tetragonal Ta4RhCo(101) slab in P4/mcc, #124, slab thickness = 5.8 Å by hybrid DFT (HSE06) => calculated bandgap energy 0.00 eV
trigonal InGaSSe in P3m1, #156, 2D sheet, layer count 2 by PBEsol+D3(BJ) => calculated bandgap energy 1.17 eV
monoclinic Ag7AuCuSn2 in Cm, #8 by hybrid DFT (HSE06) => calculated bandgap energy 0.00 eV
Sr2Cu2HfSe5 in C2/m by hybrid DFT (HSE06) => calculated bandgap energy 0.82 eV